gas-phase reaction Y(OAc)3 → Y(OAc)2 + OAc by PBE0-D3(BJ) → Y-L bond length in the reactant (L = leaving ligand, bound through O) 2.282 Å, total Wiberg-Mayer bond index to the leaving ligand 0.77, Bader fragment charge of the leaving ligand before dissociation -0.77 e, unrelaxed electronic dissociation energy 606 kJ/mol